Simulation summary

Crystal & Symmetry & Functional & Maximum on-site magnetic moment [μ_B] & Volume magnetization μ$_{0M}$ [T] & Magnitude of the spin polarisation P at the Fermi energy [%] & Energy gain of the FM state over the most stable alternative spin configuration [meV per magnetic atom] \\
\hline
Hf4MnSb2 & I4/mcm & r2SCAN & 2.12 & 0.00 & 0.00 & -9 \\